| compound | symmetry | system | functional | remark | net magnetic moment [μB/atom] |
|---|---|---|---|---|---|
| CoPtNi | - | (001) film, about 13 Å thick ({0001} on the underlying hexagonal axes), with Al for the outermost Pt | GGA-PBEsol | - | 0.8 |
| Fe4Co (001) surface | I4/mmm | 7.0 Å film | DFT-LDA | - | 2.5 |
| CoCuAl2 (110) surface | P4/mmm | 4.0 Å film | GGA-PBEsol | doubtful | 0.2 |
| LaMnCoGe | R3m | - | PW91 | - | 0.6 |